Calculated properties

With GGA-PBEsol, we obtain for an isolated Mo adatom on strained Rh(111) (in-plane εxx = εyy = −3%) a distance to the nearest Rh atom (at its lowest site) of 2.29 Å, a height above the clean surface's outermost atom (at its lowest site) of 1.77 Å, a Bader charge (at its lowest site) of 0.71 e, a magnitude of its Hirshfeld spin moment (at its lowest site) of 0.00 μB and an energy in the hcp hollow less that in the fcc hollow of -0.100 eV.